First-principles data

Formula & Space group & Case & Method & Remark & Surface energy per unit area [J/m2] & experiment \\
\hline
In₃PAs₂(010) slab & No. 44 & film thickness 6.4 Å & PBEsol & - & 0.61 & - \\
GaAl₃PAs₃(010) slab & No. 8 & film thickness 6.0 Å & SevenNet-0 (machine-learned potential) & - & 0.64 & - \\
CoPtAl2 & P4/mmm & (110) surface, 8.5 Å film & r2SCAN & doubtful: it includes the strain energy of another functional's geometry & 1.67 & - \\
bismuth selenide chloride(001) slab & No. 62 & film thickness 11.2 Å & PET-OMat-S (machine-learned potential) & - & 0.07 & - \\
In₃PSb₂(112̄0) slab & No. 156 & film thickness 9.1 Å & PET-MAD-S 1.6 (machine-learned potential) & - & 0.45 & - \\
Ca₂ZnN₂(100) slab & No. 139 & film thickness 8.9 Å & r2SCAN & doubtful: it includes the strain energy of another functional's geometry & 1.54 & - \\
wurtzite GaN & P63mc & (10-10) surface, 8.3 Å film & SevenNet-l3i5 (machine-learned potential) & - & 1.52 & - \\
InBTeF4 & F-43m & (110) surface, 5.4 Å film & PET-MAD-S 1.6 (machine-learned potential) & doubtful: the cells may differ in a second way, such as a distortion that only some of them made, so their differences needn't come from the stated change & -0.30 & - \\
InGaAlAs3 & P3m1 & (11-20) surface, 8.1 Å film & PBEsol & doubtful: it includes the strain energy of another functional's geometry & 0.62 & - \\
Rb₂PdC₂(112̄0) slab & No. 164 & film thickness 8.2 Å & PBE & - & 0.32 & - \\
WC-type tungsten mononitride(112̄0) slab & - & film thickness 5.7 Å & PET-OMAD-S (machine-learned potential) & - & 1.80 & - \\
In3As2Sb & P3m1 & (11-20) surface, 6.6 Å film & PBE & doubtful: it includes the strain energy of another functional's geometry & 0.44 & - \\
Co₂NiSi₆(100) slab & No. 139 & film thickness 7.5 Å & PBEsol & doubtful: the cell's symmetry or starting geometry may have kept it from a lower structure & 1.88 & - \\
orthorhombic barium dibromide(001) slab & No. 62 & film thickness 14.8 Å & PBEsol & - & 0.23 & - \\
molybdenum diarsenide(100) slab & No. 12 & film thickness 7.9 Å & PBEsol & - & 1.38 & - \\
rock-salt CaSe & Fm-3m & (110) surface, 10.4 Å film & MS2 & doubtful: it includes the strain energy of another functional's geometry & 0.90 & - \\
B-ditantalum pentoxide(001) slab & No. 15 & film thickness 5.4 Å & optB86b-vdW & doubtful: it includes the strain energy of another functional's geometry & 1.84 & - \\
B2 iron rhodium(110) slab & No. 221 & film thickness 4.3 Å & PBE & - & 1.87 & - \\
TaTiAl₈(110) slab & No. 10 & film thickness 10.2 Å & r2SCAN & doubtful: it includes the strain energy of another functional's geometry & 1.43 & - \\
TiRuO₄(100) slab & No. 65 & film thickness 6.5 Å & CHGNet 0.3.0 (machine-learned potential) & - & 0.55 & - \\
PtPdSi₂(100) slab & No. 31 & film thickness 7.1 Å & PBE & doubtful: it includes the strain energy of another functional's geometry & 1.43 & - \\
Si3C2Ge & C2221 & (110) surface, 4.6 Å film & LDA & doubtful: it includes the strain energy of another functional's geometry & 1.40 & - \\
ferroelectric sodium nitrite(010) slab & - & film thickness 10.8 Å & MS2 & doubtful: it includes the strain energy of another functional's geometry & 0.40 & - \\
alpha-Al2O3 & R-3c & (0001) surface, 6.6 Å film & PBE & - & 1.50 & Al2O3 (R-3c): mean surface energy = 1 J/m² (from equilibrium with liquid nickel, sessile drop) \\
rock-salt hafnium(III) nitride(001) slab & No. 225 & film thickness 9.1 Å & PBE & - & 1.53 & - \\
Co₂Al₃(100) slab & No. 12 & film thickness 14.8 Å & PBEsol & doubtful: the cells may differ in a second way, such as a distortion that only some of them made, so their differences needn't come from the stated change & 1.02 & - \\
metacinnabar (mercury(II) sulfide) & - & (110) face, film thickness 12.5 Å & PBE & doubtful: it includes the strain energy of another functional's geometry & 0.16 & - \\
In₂AlP₂As(112̄0) slab & No. 156 & film thickness 8.3 Å & revTPSS & doubtful: it includes the strain energy of another functional's geometry & 0.55 & - \\
CdZnSe₂(112̄0) slab & No. 156 & film thickness 12.4 Å & PBE & doubtful: it includes the strain energy of another functional's geometry & 0.26 & - \\
V2AlC MAX phase & P63/mmc & (10-10) surface, 5.0 Å film & LDA & doubtful: it includes the strain energy of another functional's geometry & 3.36 & - \\
theta-CuGa2 & P4/mmm & (001) surface, 11.5 Å film & LDA & doubtful: it includes the strain energy of another functional's geometry & 1.21 & - \\
GeSi2N4 & P21/m & (010) surface, 7.4 Å film & PET-OMat-S (machine-learned potential) & - & 2.41 & - \\